First-principles data

Q: What does PET-OMat-S (machine-learned potential) give for ScFeMo4 (space group C2/m)?
A: The lowest zone-center optical phonon frequency (negative if imaginary) is 117.3 cm-1.

Q: What does PET-OMat-S (machine-learned potential) give for PdNi₂ (space group C2/m)?
A: The lowest zone-center optical phonon frequency (negative if imaginary) is 136.2 cm-1.